{"compound": "C at the Σ9 (114)[1-10] symmetric tilt grain boundary in bcc Mo", "system": "interstitial, 4.75 solute atoms per nm²", "method": "r2SCAN", "shortest C–Mo interatomic distance [Å]": 2.18, "Q_Bader of solute C [e]": -1.55, "increase in normal expansion over the pure, solute-free grain boundary [Å]": 0.15}
{"compound": "gaseous TaEtCl4⁺", "system": "doublet, cation of: tetrachloro(ethyl)tantalum", "method": "ωB97X-D3(BJ)", "Hirshfeld atomic charge of Ta [e]": 0.70, "charge on the ethyl moiety from Hirshfeld population analysis [e]": 0.21, "Hirshfeld atomic charge of each Cl [e]": 0.02, "spin population (Hirshfeld) of the tantalum atom": 0.14, "Hirshfeld spin population of the C2H5 ligand": 0.74, "Hirshfeld atomic spin population of each Cl": 0.03}
{"compound": "amorphous In-Ga-Zn-O (In:Ga:Zn = 1:1:2)", "system": "O atom (bonded to 4 Zn; 3.32 Å from the defect) at an O vacancy (charge 0; the missing O was bonded to 1 Ga and 3 Zn; nearest metals Ga at 1.4 Å, Zn at 1.7 Å, Zn at 2.0 Å, Zn at 2.2 Å and In at 2.9 Å)", "method": "LAK on r²SCAN geometries", "remark": "such values missed their lab check; a learned potential made the glass", "C_Q(¹⁷O) [MHz]": -1.94}
{"compound": "rock-salt MgO with 8 Be for Mg in 16 formula units", "system": "one quasi-random cell, stress-free, space group P1, pseudocubic axes a ≤ b ≤ c, single domain at 0 K and fixed strain", "method": "r²SCAN+rVV10 with PBEsol's Born charges and ε∞", "remark": "not checked against measurements; the rock-salt cell is probably only metastable; r2SCAN+rVV10 misses the rise in permittivity seen in real (Be,Mg)O films", "b-axis large-signal dielectric constant κ for a ±1 MV/cm field swing": 17.4, "field-induced polarization at 1 MV/cm along the b axis, for the stiffer field polarity [μC cm⁻²]": 1.40, "W_st (1 MV/cm, E ∥ b, stiffer sense) [J/cm³]": 0.69, "field-induced polarization at 1 MV/cm along b in the softer sense [μC cm⁻²]": 1.51, "ESD at 1 MV/cm along b (softer bias polarity) [J/cm³]": 0.77}
{"compound": "amorphous In-Zn oxide (In:Zn = 1:1)", "system": "In atom (bonded to 5 O; 3.23 Å from the defect) at an O vacancy holding two H (charge +2; as one H on metal and a hydroxyl; the missing O was bonded to 2 In and 1 Zn; nearest metals Zn at 1.9 Å, In at 2.0 Å, In at 2.3 Å, In at 3.2 Å and In at 3.4 Å)", "method": "LAK on r²SCAN geometries", "remark": "such values missed their lab check, which had only other elements; a learned potential made the glass; the sign means little, as η is near 1", "nuclear quadrupole interaction constant C_Q(¹¹⁵In) [MHz]": 253}
{"compound": "OH group replacing one S atom in a suspended 1T-PtS2 monolayer", "method": "r²SCAN+rVV10", "remark": "such values missed their lab check", "(+1/0) defect level above the top of the valence band [eV]": 1.08, "(+1/0) defect level below the bottom of the conduction band [eV]": 0.98, "defect level ε(+1/0) with respect to the vacuum level [eV]": -5.60, "(0/−1) defect level above the top of the valence band [eV]": 1.89, "(0/−1) defect level below the bottom of the conduction band [eV]": 0.17, "defect level ε(0/-1) with respect to the vacuum level [eV]": -4.79}
{"compound": "D019 Al3Y(0001) under a thin melt-quenched TiN layer", "system": "layer areal density 44 atoms/nm², average of 2 samples, 137 Å² in-plane cell", "method": "LAK + Boltzmann transport", "remark": "the same calculation in r2SCAN missed its lab check on pure metals; a learned potential made the layer; so thin a layer can crystallize, which makes the result depend on the cell", "degree of diffuse electron scattering, 1 - p (0 when purely specular)": 0.708, "resistivity increase due to surface scattering times film thickness, per surface, for thick films [μΩ cm nm]": 40.62}
{"compound": "amorphous In-Ga-Zn-O (In:Ga:Zn = 2:2:1)", "system": "O atom (bonded to 1 In and 3 Ga; to 3 Ga without the defect; 3.69 Å from the defect) at interstitial H (charge -1; as H on metal; nearest metals Ga at 1.6 Å, In at 1.9 Å, Ga at 2.7 Å, Zn at 3.1 Å and Ga at 3.2 Å)", "method": "LAK on r²SCAN geometries", "remark": "such values missed their lab check; a learned potential made the glass; usually not the lowest form at this charge", "C_Q(¹⁷O) [MHz]": 2.13}
{"compound": "Hf(OMe)4 adsorbed on bare Cu2O(111)", "system": "coverage 0.81 per nm², intact", "method": "r²SCAN+rVV10", "sum of the net atomic Bader charges over the adsorbate [e]": 0.08, "VL shift upon adsorption [eV]": -0.86}
{"compound": "planar-constrained hexagonal h-AlN with 50% of the cations replaced by Lu", "system": "zero stress, one Al24Lu24N48 special quasirandom structure (SQS)", "method": "HSE06 on r²SCAN+rVV10 geometries", "remark": "not checked against measurements", "energy relative to the wurtzite phase [meV per formula unit]": 116.5}
{"compound": "wurtzite AlN with Lu on 16.7% of the cation sites", "system": "(0001) film at -3% biaxial strain, one quasi-random Al40Lu8N48 cell, lowest unconstrained path found for polarization reversal in 48 formula units", "method": "HSE06 on r²SCAN+rVV10 geometries", "calculated bandgap (at the transition state) [eV]": 4.45}
{"compound": "the reaction SiCl3N(C(CH3)(NCH3))(CH3)* → Me-amd* + SiCl3* on Si-terminated MnP-type RhSi(011) (axes b < a < c)", "system": "Me-amd: N,N'-dimethylacetamidinate", "method": "harmonic transition-state theory on optB88-vdW//rev-vdW-DF2", "remark": "the same calculation in rev-vdW-DF2 missed its lab check on barriers; a lower path, on which other bonds change too, may exist; only an estimate, as no saddle converged", "log10(k_rev/s⁻¹) at 300 °C, per site at unit coverages": -8.2, "log₁₀ of the surface reaction probability per collision from the gas phase at 300 °C": -5.2}